DFT results

Task: estimate the BEEF-vdW result for the Ca₃PbH₂(110) surface [No. 63] (13.9 Å film).
Answer: electron affinity χ 3.08 eV

Task: estimate the HISS result for the Ga₂SiS(110) surface [No. 122] (7.8 Å film).
Answer: electron affinity χ 3.80 eV

Task: estimate the DFT (LDA) result for the MgLa₂O₄(110) surface [No. 64] (5.0 Å film).
Answer: electron affinity χ 1.74 eV

Task: estimate the HISS+SOC result for the (010) facet of cesium tin fluoride (CsSnF₃) [No. 62] (6.8 Å film).
Answer: electron affinity χ 1.45 eV

Q: What does DFT-r2SCAN give for an atomically thin sheet of 4H-silver(I) iodide (2 layers)?
A: The electron affinity χ is 3.66 eV.

Q: What does r2SCAN+SOC give for the SrAuP(11-20) surface [No. 187] (8.6 Å film)?
A: The electron affinity χ is 3.09 eV.

Q: What does r2SCAN+rVV10 give for an atomically thin sheet of rhombohedral chromium trichloride (2 layers)?
A: The electron affinity χ is 4.94 eV.

Q: What does mBEEF give for the Rb₂PdSSe(100) surface [No. 44] (3.7 Å film)?
A: The electron affinity χ is 3.03 eV.